First-principles data

amorphous GeO2, reaction Ge-O + HBr → Ge-Br + H-O of one molecule with one Ge-O bond, at one 1.76 Å bond picked as typical, with the attacked Ge bonded to 4 O, and the leaving O to 2 Ge at an angle of 116° to the bond, in the product / r2SCAN+rVV10 (remark: a learned potential made the glass; the attacked bond doesn't fully break) / Ge–O distance for the scissile bond (attacked to departing atom): 1.96 angstrom / Ge–Br distance (attacked atom to the molecule's Br): 2.43 angstrom / interatomic distance between the reacting molecule's Br and the migrating H: 3.64 angstrom / d(O_leaving–H_transferred): 0.98 angstrom